Y5Si3–InAs (001) interface
functional: r²SCAN with HSE06 band edges
remark: this method failed its lab check
n-type SBH: -0.76 eV
p-type SBH: 1.01 eV

Al2O3 covered by AgPt
functional: DFT-r2SCAN
remark: a learned potential made the glass
separated-electrode WF: 4.198 eV
W_sep (unrelaxed): 0.745 J/m^2